First-principles data

r2SCAN+rVV10 gives Cu(100) on Cu3NbS4(100) (remark: this method failed a lab check: work of separation) a work of separation (WoS) of 1.10 J m-2.

r2SCAN+rVV10 gives MnO2(100) on SnF4(001) a work of separation (WoS) of 0.739 J m-2, a minimum distance across the interface d_min of 1.86 Å and an interface dipole barrier of -2.10 eV.

r2SCAN+rVV10 predicts that Pt3Ge2(100) on NbB(010) has a work of separation (WoS) of 4.73 J m-2, a minimum distance across the interface d_min of 2.33 Å and a contact potential difference V_CPD of 0.936 eV.

r2SCAN+rVV10 predicts that ZrGeO4(112) on InSe(0001) [P63/mmc], lattice match 2 has a work of separation (WoS) of 0.293 J m-2, a minimum distance across the interface d_min of 3.07 Å and an interface dipole barrier of 0.149 eV.

HSE06 with spin–orbit coupling predicts that the InxGa1−xP (x = 0.5)/In0.5Al0.3125Ga0.1875As0.125P0.875 interface on a (001) GaAs substrate has a ΔEc (In0.5Al0.3125Ga0.1875As0.125P0.875 relative to In0.5Ga0.5P) of 0.116 eV, a ΔEv (In0.5Ga0.5P relative to In0.5Al0.3125Ga0.1875As0.125P0.875) of 0.0809 eV, a calculated energy gap of In0.5Ga0.5P of 1.94 eV and a calculated energy gap of In0.5Al0.3125Ga0.1875As0.125P0.875 of 2.14 eV.

r2SCAN+rVV10 predicts that TaS2(0001) on Sr2Nb2O7(010) (remark: this method failed a lab check: work of separation) has a work of separation (WoS) of 0.388 J m-2.

r2SCAN+rVV10 with HSE06 band edges gives a BaMg2Bi2(0001)/NbFeSb(110) stack a ΔEv (BaMg2Bi2 relative to NbFeSb) of 0.537 eV and a ΔEc (BaMg2Bi2 relative to NbFeSb) of -0.149 eV.

r2SCAN+rVV10 with HSE06 band edges gives a BP(111)B/Al5C3N(0001) stack a ΔEv (BP relative to Al5C3N) of 1.62 eV and a ΔEc (BP relative to Al5C3N) of 1.27 eV.